Simulation summary

Within HISS, the N_i–Sn_Si pair in diamond cubic silicon (Fd-3m, no. 227) (overall spin moment 0 μB when the defect charge is +1, 1 μB when it is 0) (remark: from an extrapolated curve; such barriers missed their lab check, and real ones can be far lower) is found to have an electron capture barrier Eb (classical, CCD, initial charge state q = +1) of 0.60 eV. Within r2SCAN, (Zn, Zr)-codoped w-AlN with Zn on 16.7% and Zr on 16.7% of cation sites (uniform switching path through layered-hexagonal, (0001) film, ε_biax = +2%, one quasirandom Al32Zn8Zr8N48 cell) (remark: not checked against measurements) is found to have an activation barrier for ferroelectric switching of 207.7 meV per formula unit, an energy difference between the reversed and initial states at fixed dopant positions of -7.2 meV per formula unit and a Ps along c (ΔP/2) of 107.9 μC/cm². a single Bi adatom at a triangular-microfacet step edge (B step) on the (0001) face of Ru was studied in transition-state theory on r2SCAN+rVV10 with PBEsol's prefactor (remark: this method missed its lab check on barriers; the slab's magnetism may be an artefact), where its on-terrace surface-diffusion hopping rate per path at 25 °C equals 7.7e+08 s⁻¹, its on-terrace surface-diffusion hopping rate per path at 100 °C equals 3.4e+09 s⁻¹, its on-terrace surface-diffusion hopping rate per path at 250 °C equals 1.8e+10 s⁻¹ and its on-terrace surface-diffusion hopping rate per path at 400 °C equals 4.6e+10 s⁻¹. An O atom (bonded to 1 In and 2 Ga; to 2 In and 2 Ga without the defect; 3.70 Å from the defect) at interstitial H (charge +1; as a hydroxyl; nearest metals Ga at 2.4 Å, In at 2.6 Å, In at 2.7 Å, In at 2.9 Å and In at 3.1 Å) in In-Ga-O in the amorphous phase (In:Ga at. ratio 3:1) was studied in LAK on r2SCAN geometries (remark: such values missed their lab check; a learned potential made the glass), where its ¹⁷O QCC (C_Q) equals 4.44 MHz.